DFT (r2SCAN) gives an O atom (bonded to 1 In, 1 Ga and 1 Zn at 1.87 to 2.24 Å) in amorphous InGaZnO4 of low density (5.24 g/cm³) (defect-free, quenched sample 5) (remark: such values missed their lab check; a learned potential made the glass) a NQCC C_Q for ¹⁷O of 4.75 MHz and a η (EFG) of 0.67.